DFT results

Crystal, Space group, System, Theory, Remark, Result, observed
Al2S3, "C2/m, No. 12", -, LDA, -, energy relative to the I41md structure -55.57 meV/atom, -
Ga2SiSe, "I-42d, No. 122", -0.5% equibiaxial strain in (100), TASK, -, calculated smallest direct gap 2.237 eV, -
LiCaCO3F, "P-6m2, No. 187", -, evGW0@r2SCAN, -, calculated smallest direct gap 7.025 eV, -
CaMg, "Pm-3m, No. 221", at the lattice parameters of CaZn, r2SCAN, -, phonon-limited resistivity at 300 K 8.9 μΩ cm, -
HfSnO4, "Cmmm, No. 65", -, AM05, -, calculated band gap 2.33 eV, -
HfTi3Mo2Pt2, "I4mm, No. 107", +2.4% equibiaxial strain in (110), PBEsol, -, volume 16.2 Å³ per atom, -
Fr2AgCl5, P4/mmm, -, PBEsol, without LO-TO splitting, highest zone-center phonon 278 cm⁻¹, -
Ca2Sn3O8, C2/m, "+2% uniaxial strain along [010], other dimensions held", HSE06, -, calculated band gap 4.15 eV, -
KSc2BiO6, "R3, No. 146", at 8 GPa, r2SCAN+rVV10, -, volume 12.8 Å³ per atom, -
K2GaBiO4, P2/m, -, r2SCAN, -, volume 14.8 Å³ per atom, -
Sr2Ta2O7, "Cmcm, No. 63", at 20 GPa, GLLB-SC, -, calculated smallest direct gap 4.546 eV, Sr2Ta2O7 (Cmcm) at ambient pressure: band gap 4.6 eV (powder)
Al5N4P, "Imm2, No. 44", -, PBEsol, -, volume 11.9 Å³ per atom, -
La2Fe2Al2C, C2/m, -, HSE06, -, density of states within about 0.2 eV of the Fermi level 0.328 states/eV per atom; shear modulus (Hill average) 44.20 GPa; Young's modulus (Hill average) 110.6 GPa; Poisson's ratio (Hill average) 0.252; longitudinal speed of sound in a polycrystal 4.841 km/s; transverse speed of sound in a polycrystal 2.789 km/s, -
NaBaYWO6, "F-43m, No. 216", -, B1WC, -, calculated band gap 3.79 eV, -
Sr2Ge3Al, "P-6m2, No. 187", -, MACE-MPA-0 (machine-learned potential), -, elastic constant C44 20.96 GPa; Poisson's ratio (Hill average) 0.321; longitudinal speed of sound in a polycrystal 3.768 km/s; transverse speed of sound in a polycrystal 1.936 km/s; elastic Debye temperature 217.4 K, -
Ga3AsSb2, "P3m1, No. 156", at 8 GPa, HSE06, -, calculated band gap 0.35 eV, -